Simulation summary

CoB (cobalt monoboride) (Pnma, no. 62) (-3.6% uniaxial strain parallel to [100]) was studied in PBEsol, where its longest distance from B to its first shell of neighbours equals 2.107 Å and its mean transverse strain equals 1.147 %. Sn2CSi5 (Cmm2, no. 35) (at 1 GPa) was studied in r2SCAN, where its lattice constant a equals 7.590 Å, its lattice constant b equals 7.734 Å, its lattice constant c equals 5.495 Å, its density equals 4.014 g/cm³, its mean distance to the nearest neighbour equals 2.206 Å and its shortest distance from Sn to its first shell of neighbours equals 2.289 Å. TiMoS4 (P-6m2, no. 187) (-0.75% uniaxial strain parallel to [1-100]) was studied in LDA, where its volume equals 17.2 Å³/atom. Within GFN1-xTB (tight binding), SbB3N4 (Pmm2) is found to have a volume of 13.4 Å³/atom. MnTe (Cmcm) (+1.2% uniaxial strain along [010]) was studied in rev-vdW-DF2, where its net moment equals 0.00 μB/atom. ScInGa2O6 (P3m1, no. 156) (-0.5% (0001) biaxial strain) was studied in PBEsol, where its lattice constant a equals 3.298 Å, its lattice constant c equals 12.20 Å, its density equals 5.709 g/cm³, its mean distance to the nearest neighbour equals 2.011 Å, its shortest distance from Sc to its first shell of neighbours equals 1.904 Å and its longest distance from Sc to its first shell of neighbours equals 2.133 Å. rock-salt VC (Fm-3m) (at 10 GPa) was studied in PBEsol, where its density of states within about 0.2 eV of the Fermi level equals 0.519 states/eV per atom and its mean Fermi velocity equals 4.973 10⁵ m/s. Within PBE, cubic LaAlO3 (Pm-3m) (+0.8% biaxial strain in the (001) plane) is found to have a lowest optical phonon at the zone centre (negative if imaginary) of 146.4 cm⁻¹. Within r2SCAN, TiSiO4 (P-3m1) (on the lattice of HfSiO4) is found to have a hole mass (harmonic mean over directions) of 1.657 m_e. ordered Sn0.25Si0.75C (Amm2, no. 38) (-0.8% uniaxial strain parallel to [100]) was studied in SevenNet-l3i5 (machine-learned potential), where its energy relative to the unstrained cell equals 0.721 meV/atom and its uniaxial stress, positive in tension equals -2.454 GPa. InGa2N3 (R3) (+2.4% biaxial strain in the (0001) plane) was studied in PBE0@PBE, where its calculated smallest direct gap equals 2.240 eV. CoZnTe2 (P3m1) (-0.75% biaxial strain in the (11-20) plane) was studied in PBE (remark: doubtful), where its density of states within about 0.2 eV of the Fermi level equals 0.554 states/eV per atom and its spin polarisation near the Fermi level equals -17.59 %.